Zr2N2Se (P63/mmc), P_N defect, 1/16 substitution / r2SCAN / substitution energy: 3.98 eV
Zr2Pd9Zn (P4/mmm), Ag_Pd defect (site 4 of 4), 1/36 substitution / r2SCAN / substitution energy: 0.44 eV
alpha′-Ga2S3 (Cc), I_S defect (site 2 of 3), 1/18 substitution / HSE06 (remark: doubtful: it includes the strain energy of another functional's geometry) / substitution energy: 2.07 eV
ordered Sr0.75Ca0.25O (Cmmm), P_O defect (next to 2 Ca and 4 Sr), 1/16 substitution / HSE06 / substitution energy: 6.23 eV
SrRu2BGe2 (P4/mmm), Ba_Sr defect, 1/4 substitution / PET-MAD-S 1.6 (machine-learned potential) / substitution energy: 0.43 eV
LaNi3Cu2 (P6/mmm), Mn substituting for Cu, 1 in 12 / SCAN+rVV10 (remark: doubtful: it includes the strain energy of another functional's geometry) / substitution energy: 0.02 eV
La3ZnN (R-3c), F substituting for N, 1 in 6 / HSE06 (remark: doubtful: it includes the strain energy of another functional's geometry) / substitution energy: -2.15 eV
Mg3Cd3S4Te2 (P3m1), Br substituting for Te (next to 3 Cd and 1 Mg), 1 in 8 / SevenNet-0 (machine-learned potential) / substitution energy: -1.09 eV
CoSn2 (I4/mcm), Hf_Co defect, 1/8 substitution / PET-OMat-S (machine-learned potential) / substitution energy: 0.08 eV
YCrPt6 (P4/mmm), Pd_Pt defect (next to 8 Pt and 4 Y), 1/24 substitution / MACE-MPA-0 (machine-learned potential) / substitution energy: 0.10 eV
CaBiO2I (Cmcm), S_O defect, 1/12 substitution / r2SCAN / substitution energy: 3.12 eV
SiO2 (P6322), Pt substituting for Si, 1 in 12 / optB88-vdW (remark: doubtful: it includes the strain energy of another functional's geometry) / substitution energy: 11.12 eV
sodalite-type Ca4Al6O13, Cu_Ca defect, 1/8 substitution / PET-OMat-S (machine-learned potential) / substitution energy: 6.30 eV
Au7Al5 (C2/m), Hg substituting for Al (12-fold site), 1 in 15 / MS-B86bl (remark: doubtful: it includes the strain energy of another functional's geometry) / substitution energy: 1.40 eV
TaMoN (P4/nmm), Re_Ta defect, 1/8 substitution / HSE06 / substitution energy: 3.54 eV
ZrIBr2 (Amm2), Cl_I defect, 1/8 substitution / r2SCAN+D3(BJ)-ATM / substitution energy: -0.93 eV
Ti5Nb3CN7 (Cm), Mo_Nb defect (site 2 of 2), 1/6 substitution / HSE06 / substitution energy: 1.57 eV
In3Ga2AlN6 (R3), Cd substituting for Ga (site 1 of 2), 1 in 4 / SCAN+rVV10 (remark: doubtful: it includes the strain energy of another functional's geometry) / substitution energy: 2.93 eV
BaSi2-type BaGe2, Bi_Ge defect (site 1 of 3), 1/32 substitution / HSE06 (remark: doubtful: it includes the strain energy of another functional's geometry) / substitution energy: 0.51 eV
La3TiSb5 (P63/mcm), Ga_Sb defect (8-fold site), 1/20 substitution / PBEsol / substitution energy: 1.12 eV
RbTlI2 (R3m), Cd substituting for Tl, 1 in 7 / PBEsol / substitution energy: 1.40 eV
Bi3InSe6 (P21/m), S_Se defect (site 2 of 6), 1/24 substitution / r2SCAN / substitution energy: -0.01 eV
InGaPAs (P2), Cd substituting for In (site 1 of 2), 1 in 6 / r2SCAN / substitution energy: 1.04 eV
Sc3AsS2 (C2/m), Ge_As defect, 1/5 substitution / PET-OMAD-S (machine-learned potential) / substitution energy: 0.99 eV